formula	space group	method	result
Pt5CdGe	P4/mmm	r²SCAN	platinum 5d occupation number per atom 9.1; Pt 5d-band center vs. E<sub>F</sub> (occupied states) -2.90 eV; cadmium 4d occupation number per atom 10; Cd 4d-band center vs. E<sub>F</sub> (occupied states) -8.60 eV; germanium 4s occupation number per atom 1.4; Ge 4s-band center vs. E<sub>F</sub> (occupied states) -9.80 eV
Ba2TaO4	I4/mmm	r²SCAN	resistivity × MFP, worst axis 35.1 ×10⁻¹⁶ Ω m²
Zn<sub>4</sub>B<sub>6</sub>O<sub>13</sub>	No. 217	r²SCAN	mean Bader basin volume V<sub>Bader</sub> of Zn 10.6 Å3; mean Bader basin volume V<sub>Bader</sub> of B 1.2 Å3; mean Bader basin volume V<sub>Bader</sub> of O 12.2 Å3
monoclinic Ca2O6RuSc	P2_1/c, No. 14	HSE	calculated bandgap 2.25 eV